First-principles data

Crystal & System & Theory & Remark & ¹⁷O quadrupole coupling C_Q (eQV_zz/h) [MHz] & Quadrupole asymmetry parameter η \\
\hline
low-density amorphous structure of InGaZnO4 at 5.53 grams per cubic centimetre & O atom (bonded to 1 In, 1 Ga and 1 Zn at 1.87 to 2.05 Å), quenched structure 1, no defects & DFT-r2SCAN & such values missed their lab check; a learned potential made the glass & -2.28 & 0.87 \\